Computed values

r²SCAN+U predicts that Fr2CeAgCl6 (Fm-3m, No. 225) has a NN Ag–Cl separation of 2.74 Å, a NN Ce–Cl separation of 2.75 Å and a NN Fr–Cl separation of 3.88 Å.